With HSE06, we obtain for CsBrF6 (R-3) a theoretical direct band gap of 5.24 eV.

Calculations on Sr₃ZnNb₂O₉ (strontium zinc niobium oxide) (P-3m1, #164) with HSE06 yield a theoretical direct band gap of 4.62 eV.